Relaxed structures from a DFT study of CH adsorbed on Ir(111) precovered with 3.9 N per nm²

They can include metastable forms and reference structures, such as a clean host or a free molecule. Learned potentials proposed many of the starting structures, and made any amorphous part.

A slab (CHIr96N4), relaxed in rev-vdW-DF2 with the first 64 atoms held:
102
Lattice="10.9144 0 0 -5.4572 9.4522 0 0 0 27.5" pbc="T T F"
Ir 1.364 0.788 6
Ir 4.093 0.788 6
Ir 6.822 0.788 6
Ir 9.55 0.788 6
Ir 0 3.151 6
Ir 2.729 3.151 6
Ir 5.457 3.151 6
Ir 8.186 3.151 6
Ir -1.364 5.514 6
Ir 1.364 5.514 6
Ir 4.093 5.514 6
Ir 6.822 5.514 6
Ir -2.729 7.877 6
Ir 0 7.877 6
Ir 2.729 7.877 6
Ir 5.457 7.877 6
Ir 0 0 8.228
Ir 2.729 0 8.228
Ir 5.457 0 8.228
Ir 8.186 0 8.228
Ir -1.364 2.363 8.228
Ir 1.364 2.363 8.228
Ir 4.093 2.363 8.228
Ir 6.822 2.363 8.228
Ir -2.729 4.726 8.228
Ir 0 4.726 8.228
Ir 2.729 4.726 8.228
Ir 5.457 4.726 8.228
Ir -4.093 7.089 8.228
Ir -1.364 7.089 8.228
Ir 1.364 7.089 8.228
Ir 4.093 7.089 8.228
Ir 0 1.575 10.456
Ir 2.729 1.575 10.456
Ir 5.457 1.575 10.456
Ir 8.186 1.575 10.456
Ir -1.364 3.938 10.456
Ir 1.364 3.938 10.456
Ir 4.093 3.938 10.456
Ir 6.822 3.938 10.456
Ir -2.729 6.301 10.456
Ir 0 6.301 10.456
Ir 2.729 6.301 10.456
Ir 5.457 6.301 10.456
Ir -4.093 8.665 10.456
Ir -1.364 8.665 10.456
Ir 1.364 8.665 10.456
Ir 4.093 8.665 10.456
Ir 1.364 0.788 12.684
Ir 4.093 0.788 12.684
Ir 6.822 0.788 12.684
Ir 9.55 0.788 12.684
Ir 0 3.151 12.684
Ir 2.729 3.151 12.684
Ir 5.457 3.151 12.684
Ir 8.186 3.151 12.684
Ir -1.364 5.514 12.684
Ir 1.364 5.514 12.684
Ir 4.093 5.514 12.684
Ir 6.822 5.514 12.684
Ir -2.729 7.877 12.684
Ir 0 7.877 12.684
Ir 2.729 7.877 12.684
Ir 5.457 7.877 12.684
Ir 1.369 2.363 14.837
Ir 8.182 4.725 14.848
Ir 0.009 0.003 14.917
Ir 2.737 0.008 14.916
Ir 5.466 0.003 14.865
Ir 6.828 2.349 14.923
Ir -1.36 2.363 14.915
Ir 4.091 2.354 14.893
Ir -0.002 4.719 14.896
Ir 2.74 4.714 14.911
Ir 5.467 4.729 14.899
Ir -4.079 7.08 14.863
Ir -1.349 7.083 14.93
Ir 1.367 7.11 14.892
Ir 4.088 7.089 14.895
Ir 2.725 9.448 14.853
Ir 0.006 1.559 17.144
Ir 2.745 1.586 17.136
Ir 8.221 1.583 17.142
Ir -1.346 3.942 17.135
Ir 0.076 6.286 17.064
Ir -4.089 8.582 17.077
Ir 5.425 1.641 17.159
Ir 6.815 3.897 17.159
Ir 1.341 3.979 17.172
Ir 4.156 3.955 17.185
Ir 2.725 6.25 17.187
Ir -2.732 6.347 17.16
Ir 5.431 6.344 17.183
Ir -1.419 8.645 17.158
Ir 1.377 8.61 17.234
Ir 4.16 8.667 17.161
N 8.292 0.044 18.308
N 5.366 0.055 18.281
N 1.37 2.374 18.273
N -2.719 4.729 18.265
C 4.112 5.519 18.456
H 4.121 5.523 19.553

A slab (CHIr96N4), relaxed in rev-vdW-DF2 with the first 64 atoms held:
102
Lattice="10.9144 0 0 -5.4572 9.4522 0 0 0 27.5" pbc="T T F"
Ir 1.364 0.788 6
Ir 4.093 0.788 6
Ir 6.822 0.788 6
Ir 9.55 0.788 6
Ir 0 3.151 6
Ir 2.729 3.151 6
Ir 5.457 3.151 6
Ir 8.186 3.151 6
Ir -1.364 5.514 6
Ir 1.364 5.514 6
Ir 4.093 5.514 6
Ir 6.822 5.514 6
Ir -2.729 7.877 6
Ir 0 7.877 6
Ir 2.729 7.877 6
Ir 5.457 7.877 6
Ir 0 0 8.228
Ir 2.729 0 8.228
Ir 5.457 0 8.228
Ir 8.186 0 8.228
Ir -1.364 2.363 8.228
Ir 1.364 2.363 8.228
Ir 4.093 2.363 8.228
Ir 6.822 2.363 8.228
Ir -2.729 4.726 8.228
Ir 0 4.726 8.228
Ir 2.729 4.726 8.228
Ir 5.457 4.726 8.228
Ir -4.093 7.089 8.228
Ir -1.364 7.089 8.228
Ir 1.364 7.089 8.228
Ir 4.093 7.089 8.228
Ir 0 1.575 10.456
Ir 2.729 1.575 10.456
Ir 5.457 1.575 10.456
Ir 8.186 1.575 10.456
Ir -1.364 3.938 10.456
Ir 1.364 3.938 10.456
Ir 4.093 3.938 10.456
Ir 6.822 3.938 10.456
Ir -2.729 6.301 10.456
Ir 0 6.301 10.456
Ir 2.729 6.301 10.456
Ir 5.457 6.301 10.456
Ir -4.093 8.665 10.456
Ir -1.364 8.665 10.456
Ir 1.364 8.665 10.456
Ir 4.093 8.665 10.456
Ir 1.364 0.788 12.684
Ir 4.093 0.788 12.684
Ir 6.822 0.788 12.684
Ir 9.55 0.788 12.684
Ir 0 3.151 12.684
Ir 2.729 3.151 12.684
Ir 5.457 3.151 12.684
Ir 8.186 3.151 12.684
Ir -1.364 5.514 12.684
Ir 1.364 5.514 12.684
Ir 4.093 5.514 12.684
Ir 6.822 5.514 12.684
Ir -2.729 7.877 12.684
Ir 0 7.877 12.684
Ir 2.729 7.877 12.684
Ir 5.457 7.877 12.684
Ir 2.736 -0.001 14.911
Ir -1.357 2.355 14.895
Ir 1.37 2.367 14.851
Ir 4.09 2.365 14.889
Ir 6.817 2.353 14.91
Ir -2.712 4.73 14.872
Ir 0 4.727 14.919
Ir 2.727 4.727 14.891
Ir 5.457 4.726 14.899
Ir -1.36 7.09 14.864
Ir 1.374 7.093 14.923
Ir 4.09 7.086 14.861
Ir 6.824 7.083 14.902
Ir 0.014 9.437 14.893
Ir 2.729 9.445 14.854
Ir 5.447 9.448 14.925
Ir -0.006 1.573 17.13
Ir -1.411 3.909 17.061
Ir -4.081 8.649 17.054
Ir 1.348 8.688 17.14
Ir 2.75 1.537 17.169
Ir 5.417 1.584 17.179
Ir 8.219 1.618 17.164
Ir 4.135 3.921 17.167
Ir 6.852 3.935 17.203
Ir 1.384 3.984 17.158
Ir 2.724 6.234 17.159
Ir -2.767 6.254 17.15
Ir 0.057 6.276 17.155
Ir 5.51 6.293 17.166
Ir -1.346 8.723 17.154
Ir 4.139 8.673 17.232
N -1.361 7.084 18.233
N 8.105 0.056 18.307
N 1.366 2.361 18.269
N 4.107 6.975 18.317
C 5.469 3.149 18.449
H 5.458 3.15 19.547

A slab (CHIr96N4), relaxed in rev-vdW-DF2 with the first 64 atoms held:
102
Lattice="10.9144 0 0 -5.4572 9.4522 0 0 0 27.5" pbc="T T F"
Ir 1.364 0.788 6
Ir 4.093 0.788 6
Ir 6.822 0.788 6
Ir 9.55 0.788 6
Ir 0 3.151 6
Ir 2.729 3.151 6
Ir 5.457 3.151 6
Ir 8.186 3.151 6
Ir -1.364 5.514 6
Ir 1.364 5.514 6
Ir 4.093 5.514 6
Ir 6.822 5.514 6
Ir -2.729 7.877 6
Ir 0 7.877 6
Ir 2.729 7.877 6
Ir 5.457 7.877 6
Ir 0 0 8.228
Ir 2.729 0 8.228
Ir 5.457 0 8.228
Ir 8.186 0 8.228
Ir -1.364 2.363 8.228
Ir 1.364 2.363 8.228
Ir 4.093 2.363 8.228
Ir 6.822 2.363 8.228
Ir -2.729 4.726 8.228
Ir 0 4.726 8.228
Ir 2.729 4.726 8.228
Ir 5.457 4.726 8.228
Ir -4.093 7.089 8.228
Ir -1.364 7.089 8.228
Ir 1.364 7.089 8.228
Ir 4.093 7.089 8.228
Ir 0 1.575 10.456
Ir 2.729 1.575 10.456
Ir 5.457 1.575 10.456
Ir 8.186 1.575 10.456
Ir -1.364 3.938 10.456
Ir 1.364 3.938 10.456
Ir 4.093 3.938 10.456
Ir 6.822 3.938 10.456
Ir -2.729 6.301 10.456
Ir 0 6.301 10.456
Ir 2.729 6.301 10.456
Ir 5.457 6.301 10.456
Ir -4.093 8.665 10.456
Ir -1.364 8.665 10.456
Ir 1.364 8.665 10.456
Ir 4.093 8.665 10.456
Ir 1.364 0.788 12.684
Ir 4.093 0.788 12.684
Ir 6.822 0.788 12.684
Ir 9.55 0.788 12.684
Ir 0 3.151 12.684
Ir 2.729 3.151 12.684
Ir 5.457 3.151 12.684
Ir 8.186 3.151 12.684
Ir -1.364 5.514 12.684
Ir 1.364 5.514 12.684
Ir 4.093 5.514 12.684
Ir 6.822 5.514 12.684
Ir -2.729 7.877 12.684
Ir 0 7.877 12.684
Ir 2.729 7.877 12.684
Ir 5.457 7.877 12.684
Ir 4.094 2.359 14.849
Ir -4.089 7.091 14.849
Ir 5.466 0.011 14.892
Ir 8.194 0.005 14.852
Ir -1.353 2.357 14.902
Ir 1.365 2.37 14.904
Ir 6.833 2.357 14.911
Ir -2.717 4.719 14.911
Ir 0 4.717 14.852
Ir 2.73 4.712 14.894
Ir 5.473 4.717 14.923
Ir -1.369 7.076 14.892
Ir 1.376 7.083 14.924
Ir 4.106 7.095 14.894
Ir -2.723 9.449 14.924
Ir 5.451 9.449 14.904
Ir 5.467 1.565 17.135
Ir 6.853 3.921 17.067
Ir 1.395 3.958 17.135
Ir -2.714 6.299 17.135
Ir 2.789 6.267 17.07
Ir -1.316 8.637 17.069
Ir 4.092 8.629 17.135
Ir 0.051 1.547 17.175
Ir 2.686 1.549 17.164
Ir 8.162 1.586 17.245
Ir -1.385 3.954 17.245
Ir 4.1 3.981 17.163
Ir 5.424 6.275 17.163
Ir 0.001 6.358 17.158
Ir 1.317 8.637 17.158
Ir -4.091 8.716 17.164
N 4.092 2.361 18.266
N 0.106 4.802 18.314
N -4.092 7.092 18.266
N 2.717 9.323 18.314
C -1.28 2.315 18.438
H -1.251 2.299 19.535

A slab (CHIr96N4), relaxed in rev-vdW-DF2 with the first 64 atoms held:
102
Lattice="10.9144 0 0 -5.4572 9.4522 0 0 0 27.5" pbc="T T F"
Ir 1.364 0.788 6
Ir 4.093 0.788 6
Ir 6.822 0.788 6
Ir 9.55 0.788 6
Ir 0 3.151 6
Ir 2.729 3.151 6
Ir 5.457 3.151 6
Ir 8.186 3.151 6
Ir -1.364 5.514 6
Ir 1.364 5.514 6
Ir 4.093 5.514 6
Ir 6.822 5.514 6
Ir -2.729 7.877 6
Ir 0 7.877 6
Ir 2.729 7.877 6
Ir 5.457 7.877 6
Ir 0 0 8.228
Ir 2.729 0 8.228
Ir 5.457 0 8.228
Ir 8.186 0 8.228
Ir -1.364 2.363 8.228
Ir 1.364 2.363 8.228
Ir 4.093 2.363 8.228
Ir 6.822 2.363 8.228
Ir -2.729 4.726 8.228
Ir 0 4.726 8.228
Ir 2.729 4.726 8.228
Ir 5.457 4.726 8.228
Ir -4.093 7.089 8.228
Ir -1.364 7.089 8.228
Ir 1.364 7.089 8.228
Ir 4.093 7.089 8.228
Ir 0 1.575 10.456
Ir 2.729 1.575 10.456
Ir 5.457 1.575 10.456
Ir 8.186 1.575 10.456
Ir -1.364 3.938 10.456
Ir 1.364 3.938 10.456
Ir 4.093 3.938 10.456
Ir 6.822 3.938 10.456
Ir -2.729 6.301 10.456
Ir 0 6.301 10.456
Ir 2.729 6.301 10.456
Ir 5.457 6.301 10.456
Ir -4.093 8.665 10.456
Ir -1.364 8.665 10.456
Ir 1.364 8.665 10.456
Ir 4.093 8.665 10.456
Ir 1.364 0.788 12.684
Ir 4.093 0.788 12.684
Ir 6.822 0.788 12.684
Ir 9.55 0.788 12.684
Ir 0 3.151 12.684
Ir 2.729 3.151 12.684
Ir 5.457 3.151 12.684
Ir 8.186 3.151 12.684
Ir -1.364 5.514 12.684
Ir 1.364 5.514 12.684
Ir 4.093 5.514 12.684
Ir 6.822 5.514 12.684
Ir -2.729 7.877 12.684
Ir 0 7.877 12.684
Ir 2.729 7.877 12.684
Ir 5.457 7.877 12.684
Ir -0.002 0.004 14.848
Ir 2.724 4.723 14.844
Ir -1.364 7.085 14.844
Ir 8.203 0.017 14.906
Ir 1.364 2.359 14.933
Ir 4.095 2.367 14.897
Ir 6.83 2.364 14.855
Ir 9.551 2.36 14.877
Ir -2.717 4.709 14.927
Ir 0.007 4.727 14.904
Ir 5.459 4.715 14.895
Ir -4.083 7.094 14.898
Ir 1.358 7.08 14.897
Ir 4.104 7.082 14.922
Ir -2.733 9.441 14.889
Ir 0.014 9.445 14.925
Ir 2.763 1.536 17.074
Ir -1.328 3.93 17.144
Ir 1.348 3.93 17.145
Ir 4.096 3.932 17.138
Ir -0.001 6.298 17.134
Ir 5.504 6.274 17.074
Ir 1.419 8.646 17.071
Ir -4.088 8.654 17.14
Ir 0.042 1.579 17.247
Ir 5.401 1.552 17.165
Ir 8.16 1.555 17.245
Ir 6.787 3.985 17.167
Ir -2.772 6.269 17.157
Ir 2.719 6.357 17.168
Ir 4.06 8.618 17.168
Ir -1.37 8.714 17.16
N 6.699 2.415 18.322
N 2.732 4.738 18.267
N -1.372 7.092 18.261
N 5.455 9.315 18.333
C -1.36 2.431 18.44
H -1.391 2.434 19.537
